First-principles data

ωB97X-D3(BJ) predicts that the product complex of the gas-phase ligand exchange RhCl(PF3)2 + Al(C2H5)3 → Rh(C2H5)(PF3)2 + Al(C2H5)2Cl (singlet) has an Al–Cl separation for the bond created by the reaction of 2.13 Å and an Al-Cl MBO (bond formed on reaction) of 1.11.

ωB97X-D3(BJ) predicts that the post-reaction complex of the ligand exchange Nb(CH3)2Cl3 + Al(CH3)3 → Nb(CH3)3Cl2 + Al(CH3)2Cl in the gas phase (singlet) has an Al–Cl separation for the bond created by the reaction of 2.26 Å and an Al-Cl MBO (bond formed on reaction) of 0.66.

ωB97X-D3(BJ) predicts that Al(CH3)2Cl + SiH2I2 → Al(CH3)2I + SiH2ClI (gas-phase ligand exchange) has an Al–Cl interatomic distance for the bond that reacts in the first reactant of 2.11 Å, a Mayer bond order in reactant 1 of the Al–Cl bond involved in the reaction of 1.14, a q_Hirshfeld(Al) in the first reactant of 0.58 e, an internuclear distance of the reacting Si–I bond in the second reactant of 2.41 Å, a second-reactant Mayer bond order for the Si–I bond that undergoes reaction of 1.18 and a Si Hirshfeld charge (reactant 2) of 0.24 e.

ωB97X-D3(BJ) gives the gas-phase Al(CH3)2Cl···SiH(CH3)3 adduct formed prior to ligand exchange to AlH(CH3)2 and SiCl(CH3)3 (singlet) an Al-Cl bond length (bond that breaks during the reaction) of 2.14 Å, an Al-Cl MBO (bond broken on reaction) of 1.02, a Si-H bond length (bond that breaks during the reaction) of 1.52 Å, a Si-H MBO (bond broken on reaction) of 0.70, an Al–H separation for the bond created by the reaction of 1.89 Å and an Al-H MBO (bond formed on reaction) of 0.22.